First-principles data

Sc2NbO5 [#2] by r2SCAN meta-GGA (remark: the magnetic order is undecided) → highest magnetic moment on any atom 0.30 μB, μ_0M 0.04 T
Nb12WMn3 [#202] by r2SCAN meta-GGA → highest magnetic moment on any atom 3.54 μB, μ_0M 0.27 T, magnitude of the spin polarization at the Fermi level 6 %, energy advantage of parallel spin alignment over the best alternative arrangement 15 meV per magnetic atom